| compound | symmetry | case | method | remark | E_b of the most stable configuration found (E_b > 0 for attraction) [eV] |
|---|---|---|---|---|---|
| Cu | Fm-3m | substitutional Ta-P pair (both on Cu sites), supercell, N_sites = 108 | RPBE on rescaled r²SCAN geometries | the same calculation in r2SCAN missed its lab check on indium's pairs in Cu and Ag | 0.356 |